Simulation summary

Calculations on a (110) slab of intermetallic Ti4RuAg in P4/mmm, No. 123 (8.5 Å film) with DFT (PBEsol) yield a work function Φ of 4.16 eV.